First-principles data

baddeleyite-type hafnium(IV) oxide, Zr–Lu complex (ZrHf–LuHf), charge +1, spin 1, about C1 symmetry, nucleus: O with 2 Hf at 2.12 to 2.13 Å, 1 Zr at 2.17 Å and 1 O at 2.34 Å, 5.04 Å from the atom with the most spin by r²SCAN on HSE06 geometries (remark: in a test radical the isotropic part was over 25% off the all-electron value) => ¹⁷O Fermi contact term -34.8 MHz, ¹⁷O dipolar hyperfine coupling T (A∥ = a_iso + 2T) -32.8 MHz